{"compound": "C10H9NO2", "space_group": "P21", "system": "at 4 GPa", "method": "HSE06+D3(BJ)", "calculated band gap Eg [eV]": 3.64}
{"compound": "Fe2Co2Cu5Au3", "space_group": "Cm", "system": "-1.5% biaxial strain in the (001) plane, other dimensions held", "method": "HSE06 hybrid DFT", "calculated band gap Eg [eV]": 0.00}
{"compound": "rhombohedral Si7Ge2Sn5", "space_group": "R3m, no. 160", "system": "ε_biax = -2.4% in the (10-10) plane", "method": "r2SCAN meta-GGA", "calculated band gap Eg [eV]": 0.00}
{"compound": "rhombohedral TiAl2MnO6", "space_group": "R3, no. 146", "system": "ε_biax = -1% in the (0001) plane", "method": "HSE06 hybrid DFT", "remark": "not the ground state", "calculated band gap Eg [eV]": 3.36}
{"compound": "orthorhombic Cu4Ag3Pt", "space_group": "Pmm2, no. 25", "system": "+1.5% biaxial strain in (100), no Poisson relaxation", "method": "vdW-DF-C09", "calculated band gap Eg [eV]": 0.00}
{"compound": "tetragonal Ga2ZnY3", "space_group": "I4/mmm, no. 139", "system": "ε_biax = +3% in the (001) plane", "method": "HSE06 hybrid DFT", "calculated band gap Eg [eV]": 0.00}
{"compound": "CsAgS3", "space_group": "C2/c", "method": "GW (G₀W₀@PBEsol)", "calculated band gap Eg [eV]": 2.75}
{"compound": "V8N", "space_group": "P42/mnm", "method": "HISS", "calculated band gap Eg [eV]": 0.00}
{"compound": "orthorhombic GeSiC", "space_group": "Ima2, no. 46", "system": "pressurized to 9 GPa", "method": "MS-PBEl", "calculated band gap Eg [eV]": 0.00}
{"compound": "triclinic C6H14N2Te10", "space_group": "P-1, no. 2", "system": "ε_[100] = -0.8%, uniaxial", "method": "HSE06+D3(BJ)", "calculated band gap Eg [eV]": 1.25}
{"compound": "trigonal ZnPt2Si2", "space_group": "P-3m1, no. 164", "system": "pressurized to 8 GPa", "method": "HSE06 hybrid DFT", "calculated band gap Eg [eV]": 0.00}
{"compound": "triclinic Y4N2STeSe", "space_group": "P-1, no. 2", "system": "P-1 ordering, 60% unlike pairs", "method": "HSE06 hybrid DFT", "calculated band gap Eg [eV]": 2.13}
{"compound": "gamma′-Co3Ti", "system": "ε_[111] = +2.4%, uniaxial", "method": "r2SCAN meta-GGA", "remark": "doubtful", "calculated band gap Eg [eV]": 0.00}
{"compound": "CsScS2", "space_group": "P63/mmc", "method": "r2SCAN meta-GGA", "calculated band gap Eg [eV]": 2.06}
{"compound": "rhombohedral ordered PbSi0.25Ge0.75", "space_group": "R3m, no. 160", "method": "HSE06 hybrid DFT", "calculated band gap Eg [eV]": 0.00}
{"compound": "trigonal ZrTi2SeTe5", "space_group": "P3m1, no. 156", "method": "DFT-LDA", "calculated band gap Eg [eV]": 0.00}
{"compound": "W2ReS4Se2", "space_group": "Cm", "system": "at 4 GPa", "method": "rev-vdW-DF2", "calculated band gap Eg [eV]": 0.00}
{"compound": "CABB double perovskite", "system": "pressurized to 1.5 GPa", "method": "r2SCAN+D3(BJ)", "calculated band gap Eg [eV]": 1.52, "experiment": "Cs2AgBiBr6 (double perovskite, Fm-3m) at ambient pressure: band gap 2.19 eV"}
{"compound": "orthorhombic ordered Ba0.75Sr0.25NiO2", "space_group": "Imm2, no. 44", "system": "ε_[001] = -1%, uniaxial", "method": "AM05", "remark": "doubtful: the gap is so narrow that the bands may be crossed or inverted", "calculated band gap Eg [eV]": 0.14}
{"compound": "NdNb2Al4", "space_group": "I4/mmm", "method": "HISS", "calculated band gap Eg [eV]": 0.00}
{"compound": "monoclinic Ag3PtZn", "space_group": "Cm, no. 8", "method": "DFT (PBEsol)", "calculated band gap Eg [eV]": 0.00}
{"compound": "LiZrRhPb", "space_group": "F-43m", "method": "TASK", "calculated band gap Eg [eV]": 1.53}
{"compound": "tetragonal HfRb4S4", "space_group": "I-42m, no. 121", "system": "pressurized to 1 GPa", "method": "DSH", "calculated band gap Eg [eV]": 4.96}
{"compound": "SrTa4O11", "space_group": "P6322", "system": "-1% uniaxial strain along [1-100]", "method": "DFT (PBEsol)", "calculated band gap Eg [eV]": 3.60}